Relaxed structures from a DFT study of interstitial H in amorphous In-Ge oxide (In:Ge = 5:1)

They can include metastable forms and reference structures, such as a clean host or a free molecule. Learned potentials proposed many of the starting structures, and made any amorphous part.

A periodic cell (Ge10HIn50O95, charge -1), relaxed in r2SCAN:
156
Lattice="12.8137 0 0 0 12.8137 0 0 0 12.8137" pbc="T T T"
In 9.071 11.012 0.041
O 12.303 5.454 0.068
O 9.656 8.833 0.381
In 3.136 10.947 0.498
O 4.499 3.19 0.645
O 4.808 6.497 0.731
In 11.158 0.705 0.753
O 1.929 6.806 0.757
O 6.346 8.615 0.758
O 8.232 6.294 0.931
O 12.121 2.604 1.095
In 12.551 10.629 1.145
In 1.178 4.807 1.191
O 0.224 12.709 1.154
O 12.804 8.599 1.323
In 4.518 1.238 1.415
O 10.61 11.385 1.501
In 7.986 2.191 1.811
In 8.223 8.327 1.833
O 4.393 11.899 1.77
O 2.453 1.326 1.887
O 9.312 3.917 1.926
O 8.173 10.503 1.944
Ge 5.153 7.854 1.963
O 3.862 9.074 2.005
In 6.426 11.526 2.014
O 6.468 0.784 2.137
O 6.644 4.241 2.093
In 4.596 4.656 2.129
O 1.784 10.609 2.14
Ge 8.124 5.15 2.296
O 9.872 1.285 2.432
In 1.84 8.254 2.381
O 2.606 4.365 2.611
In 11.158 3.165 2.799
O 12.716 4.642 2.959
O 6.555 7.558 3.039
In 1.21 12.685 3.031
O 4.033 6.731 3.087
O 4.649 2.395 3.391
In 9.671 10.887 3.38
O 12.337 11.503 3.609
In 2.492 2.612 3.664
O 9.143 8.703 3.693
In 3.727 10.683 3.678
O 8.422 5.833 3.846
O 5.821 10.502 3.786
O 0.559 1.708 3.975
O 7.568 2.327 3.997
O 0.804 7.22 3.998
Ge 5.941 1.843 4.448
Ge 0.002 5.659 4.383
O 2.809 12.407 4.385
O 8.485 12.205 4.492
O 11.141 6.149 4.586
O 10.38 3.079 4.723
O 2.787 9.088 4.707
In 9.25 1.309 4.783
Ge 4.144 6.501 4.821
O 4.309 4.746 4.867
H 6.583 5.162 4.901
In 7.355 7.914 4.946
O 5.527 0.284 5.147
In 10.487 8.09 5.202
O 10.591 10.278 5.231
Ge 12.017 11.296 5.298
In 9.568 4.936 5.395
In 6.726 11.348 5.497
O 5.338 7.562 5.604
O 2.659 2.445 5.779
O 0.656 4.797 5.77
In 1.092 8.345 5.837
O 11.6 0.08 5.969
In 0.606 1.605 6.037
O 2.851 6.664 5.995
O 5.915 2.63 6.07
Ge 6.222 4.38 6.143
O 8.891 7.023 6.107
O 0.521 10.519 6.131
O 7.582 9.564 6.22
In 3.649 0.165 6.298
In 2.958 4.426 6.517
O 4.506 10.87 6.523
O 11.997 8.07 6.556
In 3.872 8.831 6.615
O 7.898 4.527 6.832
O 8.865 1.476 6.908
O 1.737 0.213 7.108
O 10.485 4.798 7.335
O 5.076 4.784 7.43
O 12.371 2.417 7.577
O 7.074 11.867 7.572
O 2.027 8.508 7.724
In 10.524 0.453 7.799
In 12.548 4.547 7.881
In 0.908 11.364 8.01
In 6.749 1.062 8.131
In 8.772 6.492 8.122
In 8.508 10.105 8.061
In 9.157 3.328 8.191
O 4.666 0.366 8.264
O 2.014 4.678 8.298
In 5.304 10.998 8.52
O 9.631 8.337 8.58
O 4.601 8.884 8.556
O 9.967 11.431 8.55
O 12.714 6.43 8.722
O 6.685 6.727 8.724
In 11.701 8.174 8.682
In 1.91 6.798 9.001
O 12.282 12.654 9.005
O 7.216 2.833 9.055
O 12.588 9.969 9.202
O 10.177 1.861 9.349
In 6.094 4.665 9.301
Ge 5.946 8.162 9.412
O 6.944 9.607 9.372
O 2.434 11.235 9.405
O 8.796 4.988 9.486
In 0.082 1.739 9.577
O 0.082 3.816 9.966
O 2.147 1.778 10.069
In 3.408 0.163 10.199
O 7.413 0.351 10.216
O 4.619 3.503 10.247
In 11.2 11.316 10.328
In 2.492 3.854 10.361
O 3.063 5.893 10.505
O 5.055 11.566 10.529
In 1.407 9.965 10.718
O 1.282 7.87 10.829
O 5.257 7.701 10.949
O 9.497 10.094 10.945
O 11.213 7.742 10.976
In 8.999 1.623 11.054
O 8.428 7.222 11.208
Ge 6.265 12.536 11.381
O 6.756 4.942 11.456
In 8.879 5.106 11.54
Ge 9.692 8.416 11.476
O 12.39 1.427 11.619
O 10.004 3.454 11.744
O 12.559 10.658 11.839
In 5.792 3.028 11.889
In 12.083 3.599 11.916
O 9.999 12.741 11.93
O 5.114 0.938 11.976
In 3.265 7.348 11.962
O 2.981 9.431 12.033
O 2.527 12.537 12.108
In 6.563 6.881 12.33
O 1.585 3.477 12.383
In 12.768 7.394 12.411
O 7.634 2.219 12.538
O 7.043 11.667 12.673
In 1.373 1.356 12.787

A periodic cell (Ge10HIn50O95, charge -1), relaxed in HSE06:
156
Lattice="12.8137 0 0 0 12.8137 0 0 0 12.8137" pbc="T T T"
O 12.328 5.427 0.062
In 9.078 11.023 0.054
O 9.619 8.85 0.394
In 3.113 10.96 0.476
O 4.521 3.171 0.65
O 4.798 6.503 0.726
In 11.144 0.706 0.805
O 1.923 6.798 0.759
O 6.314 8.608 0.777
O 8.175 6.344 0.978
O 12.074 2.609 1.089
In 12.539 10.639 1.118
In 1.191 4.795 1.188
O 0.214 12.717 1.171
O 12.765 8.603 1.259
In 4.513 1.22 1.414
O 10.613 11.381 1.532
O 4.388 11.857 1.748
In 7.947 2.205 1.788
O 2.462 1.305 1.886
O 9.26 3.945 1.872
In 8.197 8.355 1.852
O 8.171 10.524 1.947
O 6.468 0.766 2.036
Ge 5.149 7.833 1.983
In 6.419 11.524 1.992
O 6.622 4.253 2.116
In 4.587 4.659 2.089
O 3.831 9.017 2.07
O 1.758 10.571 2.085
Ge 8.09 5.172 2.299
In 1.772 8.272 2.316
O 9.834 1.325 2.42
O 2.617 4.341 2.602
In 11.091 3.259 2.735
O 12.714 4.662 2.95
In 1.245 12.663 3.036
O 4.128 6.653 3.102
O 6.552 7.641 3.076
O 4.634 2.345 3.403
In 9.659 10.876 3.393
O 12.41 11.485 3.627
In 2.499 2.604 3.67
O 9.138 8.719 3.702
In 3.757 10.623 3.675
O 8.419 5.83 3.843
O 5.841 10.567 3.8
O 0.626 1.653 4.003
O 7.521 2.284 3.964
O 0.8 7.251 3.971
Ge 12.805 5.69 4.367
O 2.848 12.339 4.372
Ge 5.909 1.872 4.499
O 11.13 6.173 4.548
O 8.527 12.216 4.508
In 9.236 1.35 4.734
O 10.346 3.128 4.65
Ge 4.187 6.482 4.837
O 2.824 9.1 4.787
O 4.363 4.732 4.935
H 6.598 5.279 4.941
In 7.357 7.945 4.97
O 5.546 0.314 5.219
In 10.497 8.097 5.186
O 10.636 10.27 5.198
Ge 12.063 11.278 5.301
In 9.57 4.958 5.389
In 6.769 11.387 5.501
O 5.343 7.567 5.629
O 2.628 2.509 5.777
O 0.619 4.864 5.773
In 1.121 8.321 5.843
O 2.851 6.631 5.946
O 11.68 0.034 6.021
In 0.652 1.59 6.055
O 5.919 2.693 6.069
Ge 6.196 4.441 6.14
O 8.898 7.048 6.097
O 7.601 9.599 6.226
O 0.53 10.484 6.169
In 3.669 0.046 6.298
In 2.946 4.448 6.527
O 12.014 8.055 6.53
In 3.885 8.819 6.648
O 4.54 10.848 6.562
O 8.954 1.492 6.84
O 7.899 4.546 6.799
O 1.777 0.182 7.093
O 10.475 4.783 7.33
O 5.092 4.822 7.462
O 12.423 2.421 7.581
O 7.084 11.889 7.586
O 2.055 8.422 7.731
In 10.524 0.443 7.786
In 12.537 4.543 7.878
In 0.878 11.384 8.016
In 9.127 3.304 8.136
In 8.756 6.484 8.093
In 8.522 10.092 8.069
In 6.688 1.035 8.2
O 4.649 0.329 8.284
O 2.011 4.689 8.305
In 5.344 10.985 8.536
In 11.697 8.167 8.642
O 9.635 8.317 8.558
O 4.623 8.9 8.574
O 9.963 11.428 8.554
O 12.681 6.418 8.736
O 6.694 6.748 8.735
O 7.195 2.817 8.993
In 1.875 6.764 9.03
O 12.271 12.663 9.015
O 12.572 9.953 9.189
O 10.122 1.847 9.322
In 6.128 4.663 9.296
O 8.701 4.965 9.431
Ge 5.955 8.166 9.429
O 6.962 9.605 9.377
O 2.375 11.232 9.427
In 0.111 1.741 9.576
O 2.174 1.78 10.025
O 0.092 3.808 9.966
In 3.385 0.137 10.188
O 7.396 0.368 10.243
O 4.64 3.533 10.259
In 11.205 11.294 10.308
In 2.508 3.841 10.364
O 3.013 5.881 10.548
O 5.051 11.572 10.527
In 1.382 9.94 10.715
O 1.268 7.864 10.836
O 5.265 7.697 10.959
O 11.203 7.744 10.997
O 9.52 10.093 10.969
In 9.018 1.621 11.059
O 8.447 7.206 11.236
Ge 6.256 12.53 11.396
O 6.757 4.951 11.466
In 8.861 5.091 11.469
Ge 9.694 8.416 11.505
O 12.414 1.441 11.61
O 10.019 3.484 11.687
O 12.563 10.692 11.821
In 5.791 3.023 11.887
In 12.09 3.588 11.903
O 5.125 0.934 11.989
In 3.263 7.345 11.97
O 9.991 12.768 11.984
O 2.949 9.42 12.052
O 2.533 12.56 12.109
In 6.565 6.885 12.344
O 1.596 3.454 12.396
In 12.756 7.358 12.391
O 7.649 2.264 12.509
O 7.044 11.631 12.652
In 1.36 1.347 12.804

A periodic cell (Ge10HIn50O95, charge +1), relaxed in r2SCAN:
156
Lattice="12.8137 0 0 0 12.8137 0 0 0 12.8137" pbc="T T T"
In 9.05 11.039 0.02
O 12.3 5.476 0.128
O 9.646 8.864 0.341
In 3.145 10.948 0.481
O 4.458 3.197 0.636
O 4.81 6.499 0.672
O 6.343 8.615 0.708
In 11.148 0.703 0.768
O 1.929 6.829 0.758
O 8.265 6.271 0.875
O 12.128 2.587 1.131
In 12.533 10.626 1.106
O 0.222 12.692 1.138
In 1.22 4.849 1.227
O 12.769 8.603 1.308
In 4.474 1.245 1.403
O 10.602 11.406 1.476
In 8.013 2.23 1.838
In 8.232 8.369 1.784
O 4.407 11.9 1.754
O 2.423 1.319 1.87
O 9.395 3.947 1.948
O 6.727 4.197 1.909
Ge 5.182 7.827 1.937
O 8.162 10.544 1.927
In 4.678 4.612 2.125
O 3.859 9.004 2.054
O 1.791 10.587 2.127
In 6.437 11.584 2.075
Ge 8.159 5.144 2.27
O 6.393 0.871 2.357
In 1.803 8.282 2.357
O 9.862 1.284 2.459
O 2.666 4.419 2.659
In 11.226 3.152 2.853
O 12.793 4.632 3.018
O 6.615 7.652 3.007
In 1.183 12.665 3.021
O 4.273 6.585 3.096
O 4.616 2.518 3.414
In 9.675 10.934 3.363
In 2.419 2.622 3.593
O 9.188 8.746 3.642
O 12.307 11.504 3.614
In 3.734 10.674 3.664
O 8.342 5.846 3.821
O 5.829 10.494 3.8
O 0.502 1.709 3.95
O 7.582 2.433 4.019
O 0.8 7.272 4.016
Ge 5.965 1.759 4.276
Ge 0.008 5.709 4.402
O 2.773 12.386 4.367
O 11.136 6.188 4.537
O 8.45 12.248 4.457
O 2.791 9.096 4.744
In 9.244 1.339 4.761
O 10.395 3.106 4.751
O 5.569 4.927 4.766
Ge 4.572 6.396 4.809
In 7.417 8.049 4.893
O 5.458 0.243 5.02
In 10.513 8.137 5.162
O 10.558 10.324 5.25
In 9.543 4.984 5.298
Ge 11.985 11.335 5.309
In 6.714 11.395 5.512
O 5.442 7.673 5.643
O 2.612 2.529 5.704
O 3.103 6.212 5.676
O 0.582 4.876 5.845
In 1.042 8.47 5.798
O 11.575 0.12 5.976
In 0.547 1.637 6.015
O 8.905 7.075 6.048
O 5.955 2.437 6.08
O 7.619 9.642 6.222
O 0.505 10.585 6.156
In 3.639 0.154 6.26
Ge 6.141 4.166 6.264
O 4.507 10.908 6.524
In 2.794 4.393 6.567
O 11.984 8.109 6.555
In 3.914 8.86 6.563
O 7.778 4.654 6.688
O 8.84 1.507 6.882
O 1.733 0.295 7.083
O 10.355 4.824 7.294
O 4.897 4.633 7.424
O 2.133 8.197 7.545
O 12.317 2.449 7.567
O 7.046 11.942 7.593
In 10.484 0.486 7.802
In 12.464 4.56 7.875
In 8.695 6.546 8.037
In 0.877 11.482 8.022
In 6.656 1.159 8.098
In 9.082 3.319 8.076
In 8.504 10.152 8.069
O 4.61 0.412 8.251
O 1.906 4.628 8.37
O 4.604 8.915 8.515
In 5.294 11.037 8.524
O 9.584 8.345 8.582
O 9.971 11.457 8.55
O 12.599 6.427 8.749
O 6.658 6.662 8.721
In 11.66 8.217 8.67
O 7.14 3.057 8.881
In 1.824 6.729 9.031
O 12.243 12.709 9.02
O 12.617 9.989 9.165
O 10.103 1.931 9.324
In 5.803 4.719 9.35
Ge 5.933 8.166 9.365
O 6.944 9.594 9.359
O 2.438 11.236 9.364
In 12.803 1.803 9.601
O 9.249 5.145 9.594
H 10.219 5.175 9.556
O 12.739 3.86 9.999
O 2.055 1.776 10.132
In 3.371 0.187 10.172
O 7.329 0.553 10.213
O 4.554 3.412 10.319
In 11.196 11.331 10.328
In 2.441 3.837 10.432
O 3.093 5.86 10.486
O 5.066 11.637 10.523
In 1.415 9.966 10.696
O 1.279 7.854 10.816
O 5.22 7.663 10.871
O 9.468 10.123 10.912
O 11.189 7.765 10.956
In 9.022 1.65 11.086
O 8.398 7.235 11.193
O 6.772 4.942 11.37
Ge 9.659 8.442 11.434
Ge 6.253 12.62 11.393
O 12.332 1.45 11.644
O 9.975 3.486 11.776
In 8.856 5.147 11.766
O 12.56 10.651 11.807
In 5.815 3.045 11.942
O 9.997 12.751 11.91
In 12.057 3.62 11.997
In 3.256 7.337 11.951
O 2.976 9.425 12.023
O 5.095 0.972 12.051
O 2.521 12.528 12.088
In 6.534 6.914 12.269
O 1.55 3.492 12.416
In 12.735 7.403 12.399
O 7.64 2.203 12.586
O 7.055 11.793 12.701
In 1.348 1.34 12.752

A periodic cell (Ge10HIn50O95, charge +1), relaxed in HSE06:
156
Lattice="12.8137 0 0 0 12.8137 0 0 0 12.8137" pbc="T T T"
In 9.064 11.048 0.033
O 12.31 5.449 0.109
O 9.619 8.866 0.359
In 3.114 10.968 0.452
O 4.469 3.159 0.642
O 4.792 6.5 0.669
O 6.32 8.595 0.732
In 11.142 0.706 0.814
O 1.913 6.815 0.75
O 8.217 6.28 0.881
O 12.09 2.597 1.123
In 12.528 10.638 1.095
In 1.21 4.834 1.213
O 0.218 12.705 1.162
O 12.739 8.607 1.251
In 4.49 1.211 1.409
O 10.607 11.403 1.507
O 4.4 11.84 1.735
In 7.954 2.22 1.816
In 8.212 8.377 1.796
O 2.452 1.294 1.88
O 9.33 3.955 1.871
O 6.691 4.2 1.937
O 8.162 10.547 1.922
Ge 5.176 7.799 1.954
In 6.432 11.572 2.035
In 4.648 4.604 2.079
O 3.837 8.944 2.114
O 1.768 10.552 2.07
O 6.408 0.827 2.212
Ge 8.119 5.148 2.263
In 1.751 8.287 2.298
O 9.824 1.323 2.441
O 2.653 4.386 2.624
In 11.14 3.258 2.771
O 12.771 4.662 3.004
O 6.609 7.691 3.035
In 1.232 12.64 3.03
O 4.339 6.522 3.103
O 4.62 2.5 3.443
In 9.657 10.921 3.37
In 2.434 2.615 3.6
O 12.385 11.487 3.625
O 9.173 8.753 3.651
In 3.773 10.605 3.652
O 8.357 5.83 3.806
O 5.86 10.547 3.811
O 0.59 1.647 3.985
O 7.53 2.385 4.002
O 0.807 7.299 3.997
Ge 5.919 1.842 4.417
Ge 0.004 5.741 4.384
O 2.825 12.306 4.355
O 11.135 6.221 4.519
O 8.5 12.259 4.473
In 9.242 1.376 4.711
O 10.354 3.161 4.666
O 5.617 4.933 4.829
Ge 4.617 6.385 4.817
O 2.819 9.111 4.815
In 7.42 8.096 4.907
O 5.478 0.285 5.083
In 10.516 8.149 5.159
O 10.601 10.318 5.205
In 9.558 5.017 5.301
Ge 12.026 11.324 5.301
In 6.761 11.444 5.508
O 5.459 7.678 5.648
O 2.597 2.596 5.705
O 3.139 6.21 5.655
O 0.575 4.948 5.84
In 1.063 8.458 5.809
O 11.645 0.082 6.015
In 0.606 1.618 6.034
O 8.904 7.095 6.04
O 5.965 2.497 6.147
O 7.645 9.687 6.223
O 0.507 10.556 6.183
In 3.653 0.025 6.264
Ge 6.154 4.223 6.345
O 11.993 8.111 6.539
In 2.773 4.434 6.567
In 3.925 8.837 6.594
O 4.552 10.876 6.556
O 7.795 4.698 6.728
O 8.934 1.537 6.817
O 1.769 0.247 7.067
O 10.37 4.791 7.28
O 4.899 4.684 7.475
O 2.146 8.144 7.55
O 12.381 2.45 7.568
O 7.056 11.981 7.598
In 10.489 0.48 7.786
In 12.468 4.555 7.87
In 8.668 6.555 8.023
In 0.845 11.481 8.026
In 9.081 3.304 8.051
In 8.519 10.151 8.071
In 6.6 1.152 8.178
O 4.597 0.378 8.263
O 1.904 4.651 8.368
O 4.617 8.923 8.533
In 5.344 11.026 8.527
In 11.649 8.206 8.645
O 9.583 8.34 8.554
O 9.956 11.471 8.564
O 6.656 6.675 8.745
O 7.123 3.058 8.835
O 12.575 6.419 8.753
In 1.794 6.718 9.049
O 12.233 12.713 9.022
O 12.583 9.975 9.164
O 10.057 1.912 9.305
O 6.954 9.59 9.347
In 5.814 4.724 9.38
Ge 5.933 8.17 9.384
O 2.369 11.232 9.392
H 10.179 5.181 9.524
In 0.032 1.793 9.596
O 9.214 5.158 9.559
O 12.765 3.843 9.992
O 2.092 1.783 10.061
In 3.344 0.157 10.154
O 7.314 0.566 10.232
O 4.558 3.438 10.34
In 11.195 11.321 10.316
In 2.439 3.83 10.428
O 3.042 5.86 10.516
O 5.061 11.638 10.507
In 1.376 9.945 10.701
O 1.254 7.853 10.819
O 5.219 7.668 10.885
O 9.49 10.122 10.941
O 11.171 7.763 10.973
In 9.036 1.655 11.091
O 8.398 7.236 11.217
O 6.759 4.95 11.378
Ge 6.247 12.601 11.394
Ge 9.655 8.441 11.463
O 12.365 1.458 11.635
O 9.987 3.52 11.718
In 8.831 5.141 11.744
O 12.557 10.692 11.801
In 5.804 3.022 11.942
In 12.06 3.604 11.969
In 3.239 7.338 11.955
O 2.938 9.418 12.037
O 9.991 12.782 11.962
O 5.114 0.953 12.062
O 2.526 12.564 12.087
In 6.524 6.917 12.281
O 1.557 3.47 12.418
In 12.716 7.371 12.383
O 7.655 2.267 12.55
O 7.061 11.735 12.657
In 1.341 1.339 12.784

A periodic cell (Ge10HIn50O95, charge -1), relaxed in r2SCAN:
156
Lattice="12.8137 0 0 0 12.8137 0 0 0 12.8137" pbc="T T T"
O 12.303 5.488 0.121
In 9.06 11.007 0.056
O 9.646 8.836 0.397
O 4.474 3.075 0.509
In 3.145 10.949 0.495
O 1.923 6.861 0.717
O 6.37 8.619 0.676
In 11.155 0.717 0.757
O 4.811 6.527 0.755
O 8.225 6.308 0.987
O 12.131 2.61 1.138
In 1.206 4.873 1.22
In 12.559 10.642 1.171
O 0.226 12.724 1.169
O 12.812 8.611 1.356
In 4.523 1.245 1.479
O 10.605 11.381 1.518
In 8.025 2.18 1.814
O 6.788 4.063 1.801
In 4.709 4.604 1.827
In 8.192 8.332 1.836
O 3.927 9.293 1.819
O 4.366 11.969 1.778
O 2.445 1.389 1.92
Ge 5.114 7.985 1.897
O 9.418 3.929 2.007
O 8.149 10.508 1.958
In 6.395 11.531 2.022
O 6.478 0.791 2.17
O 1.779 10.621 2.161
Ge 8.14 5.089 2.281
In 1.859 8.262 2.413
O 9.886 1.269 2.466
O 2.747 4.448 2.544
In 11.242 3.149 2.882
O 0.004 4.639 3.034
O 3.712 7.215 3.026
O 6.461 7.731 3.03
In 1.201 12.748 3.045
In 9.642 10.887 3.38
O 4.671 2.445 3.482
In 2.482 2.732 3.635
O 12.357 11.551 3.627
O 5.287 5.36 3.7
O 9.093 8.677 3.707
In 3.687 10.714 3.655
O 5.773 10.485 3.775
O 8.185 5.717 3.893
O 0.552 1.799 3.979
O 7.556 2.317 4.046
O 0.734 7.247 4.077
H 5.801 4.791 4.356
O 2.744 12.396 4.416
Ge 5.95 1.76 4.494
Ge 12.761 5.675 4.46
O 11.051 6.141 4.519
Ge 4.223 6.515 4.532
O 8.469 12.193 4.518
In 9.252 1.298 4.805
O 10.389 3.068 4.776
O 2.725 9.139 4.762
In 7.301 7.869 4.938
O 5.437 0.17 5.018
In 10.435 8.075 5.201
O 10.602 10.273 5.19
Ge 11.993 11.337 5.301
In 9.509 4.916 5.384
O 2.988 5.847 5.493
In 6.702 11.309 5.483
O 5.245 7.525 5.578
O 2.701 2.496 5.743
In 0.977 8.472 5.814
O 0.43 4.759 5.862
O 11.572 0.11 5.975
In 0.579 1.723 6.035
O 8.84 6.986 6.092
Ge 6.235 4.146 6.165
O 7.53 9.517 6.224
O 0.476 10.573 6.195
In 3.631 0.14 6.298
O 6.016 2.301 6.269
O 4.489 10.878 6.528
O 11.924 8.091 6.579
In 3.908 8.856 6.564
In 3.124 4.247 6.773
O 7.875 4.448 6.829
O 8.877 1.465 6.93
O 1.711 0.312 7.09
O 10.396 4.849 7.384
O 5.093 4.523 7.534
O 2.163 8.073 7.466
O 7.053 11.844 7.548
O 12.329 2.424 7.61
In 10.509 0.441 7.816
In 12.467 4.558 7.91
In 0.861 11.504 8.037
In 6.719 1.059 8.079
In 8.756 6.477 8.113
In 8.476 10.099 8.06
In 9.144 3.302 8.216
O 4.629 0.338 8.284
O 1.969 4.603 8.386
O 4.556 8.89 8.544
In 5.287 10.994 8.524
O 9.98 11.392 8.535
O 9.595 8.323 8.579
O 12.655 6.438 8.749
O 6.634 6.716 8.669
In 11.663 8.194 8.71
In 1.854 6.707 9.045
O 12.245 12.687 9.066
O 7.255 2.737 9.178
O 12.609 9.983 9.176
O 10.2 1.859 9.365
In 6.193 4.643 9.357
Ge 5.904 8.145 9.382
O 6.918 9.579 9.363
O 2.415 11.258 9.374
O 8.622 4.968 9.485
In 0.027 1.789 9.627
O 12.794 3.847 10.009
O 2.113 1.773 10.129
In 3.421 0.165 10.232
O 7.432 0.223 10.183
O 4.65 3.498 10.26
In 2.535 3.825 10.448
In 11.174 11.304 10.351
O 5.029 11.484 10.536
O 3.03 5.87 10.56
In 1.389 10 10.71
O 1.268 7.892 10.798
O 5.243 7.65 10.923
O 9.47 10.08 10.949
In 8.978 1.566 11.013
O 11.213 7.761 10.99
O 8.444 7.191 11.222
Ge 6.269 12.45 11.35
O 6.756 4.906 11.528
In 8.874 5.088 11.545
Ge 9.684 8.412 11.499
O 12.369 1.449 11.67
O 9.984 3.442 11.749
In 5.868 2.899 11.82
O 5.11 0.868 11.898
In 3.248 7.399 11.926
O 12.538 10.64 11.853
O 10.014 12.709 11.924
In 12.059 3.629 11.983
O 2.986 9.475 11.963
O 2.496 12.532 12.116
In 6.566 6.87 12.321
O 1.575 3.502 12.423
In 12.776 7.423 12.424
O 7.663 2.079 12.532
O 7.024 11.628 12.686
In 1.374 1.373 12.798

A periodic cell (Ge10HIn50O95, charge -1), relaxed in HSE06:
156
Lattice="12.8137 0 0 0 12.8137 0 0 0 12.8137" pbc="T T T"
In 1.377 1.357 0.004
O 12.328 5.46 0.102
In 9.071 11.013 0.067
O 9.625 8.842 0.419
O 4.498 3.053 0.539
In 3.14 10.945 0.495
O 1.924 6.845 0.712
O 6.365 8.604 0.681
In 11.159 0.712 0.792
O 4.81 6.527 0.765
O 8.168 6.346 1.038
O 12.098 2.61 1.133
In 1.206 4.853 1.21
In 12.561 10.642 1.162
O 0.229 12.724 1.195
O 12.803 8.608 1.306
In 4.515 1.241 1.525
O 10.616 11.373 1.542
In 7.986 2.195 1.785
O 6.753 4.073 1.824
In 4.684 4.614 1.816
O 3.953 9.307 1.825
O 4.366 11.961 1.759
O 2.447 1.38 1.936
Ge 5.112 7.983 1.894
In 8.169 8.352 1.852
O 9.363 3.961 1.955
O 8.147 10.527 1.954
In 6.39 11.537 1.99
O 6.484 0.779 2.069
O 1.771 10.568 2.135
Ge 8.093 5.107 2.292
O 9.847 1.306 2.433
In 1.828 8.252 2.37
O 2.733 4.422 2.531
In 11.166 3.233 2.813
O 12.79 4.661 3.02
O 3.694 7.243 3.019
O 6.436 7.765 3.052
In 1.237 12.731 3.063
In 9.635 10.877 3.384
O 4.652 2.396 3.522
In 3.715 10.649 3.647
O 12.419 11.546 3.649
In 2.481 2.732 3.654
O 5.237 5.369 3.696
O 9.075 8.687 3.716
O 5.799 10.543 3.777
O 8.164 5.707 3.906
O 0.621 1.748 4.023
O 7.506 2.276 4.029
O 0.718 7.279 4.055
H 5.759 4.809 4.339
Ge 12.736 5.71 4.436
O 2.792 12.325 4.405
O 11.029 6.17 4.487
Ge 4.218 6.561 4.526
O 8.514 12.201 4.527
Ge 5.92 1.786 4.576
O 10.347 3.107 4.703
In 9.231 1.333 4.764
O 2.763 9.124 4.819
In 7.303 7.891 4.945
O 5.463 0.182 5.094
In 10.436 8.086 5.198
O 10.641 10.263 5.15
Ge 12.03 11.319 5.307
In 9.509 4.937 5.378
O 2.998 5.917 5.512
In 6.749 11.33 5.48
O 5.256 7.543 5.575
O 2.674 2.584 5.754
In 0.998 8.446 5.825
O 0.404 4.854 5.859
O 11.637 0.063 6.033
In 0.644 1.696 6.064
O 8.841 7.005 6.086
Ge 6.223 4.179 6.168
O 7.564 9.541 6.218
O 0.483 10.538 6.221
In 3.654 0.007 6.309
O 6.026 2.332 6.314
O 11.931 8.088 6.564
In 3.91 8.826 6.608
O 4.523 10.831 6.565
In 3.121 4.309 6.77
O 7.87 4.479 6.809
O 8.932 1.476 6.879
O 1.756 0.259 7.073
O 10.392 4.818 7.364
O 5.086 4.562 7.535
O 2.158 8.056 7.494
O 12.402 2.433 7.613
O 7.07 11.856 7.551
In 10.499 0.424 7.809
In 12.464 4.557 7.896
In 0.839 11.5 8.046
In 6.677 1.049 8.101
In 8.741 6.469 8.092
In 8.49 10.085 8.061
In 9.118 3.287 8.176
O 4.632 0.295 8.293
O 1.97 4.629 8.384
In 5.336 10.974 8.534
O 9.596 8.303 8.56
O 4.572 8.882 8.57
O 9.969 11.389 8.55
O 6.638 6.713 8.694
In 11.655 8.189 8.689
O 12.624 6.428 8.759
O 7.228 2.747 9.116
In 1.817 6.697 9.063
O 12.235 12.691 9.068
O 12.585 9.971 9.18
O 10.157 1.848 9.336
In 6.184 4.636 9.352
O 8.612 4.958 9.445
Ge 5.911 8.134 9.405
O 6.934 9.559 9.353
O 2.361 11.267 9.409
In 0.068 1.777 9.624
O 0.006 3.829 10.006
O 2.147 1.771 10.085
In 3.422 0.144 10.239
O 7.438 0.244 10.182
O 4.648 3.541 10.287
In 11.176 11.292 10.346
In 2.527 3.82 10.44
O 5.049 11.472 10.528
O 2.981 5.869 10.582
In 1.366 9.989 10.72
O 1.254 7.895 10.802
O 5.253 7.638 10.942
In 9 1.557 11.019
O 11.212 7.765 11.013
O 9.493 10.07 10.979
O 8.47 7.167 11.259
Ge 6.276 12.454 11.336
O 6.769 4.907 11.523
In 8.869 5.06 11.484
Ge 9.692 8.404 11.534
O 12.402 1.449 11.666
O 10.006 3.452 11.711
O 5.117 0.874 11.837
In 5.852 2.897 11.825
O 12.542 10.676 11.849
In 3.24 7.4 11.919
In 12.074 3.608 11.965
O 2.959 9.464 11.98
O 10.021 12.722 11.96
O 2.516 12.544 12.134
In 6.577 6.855 12.336
O 1.588 3.474 12.43
In 12.774 7.393 12.412
O 7.673 2.132 12.496
O 7.039 11.625 12.659
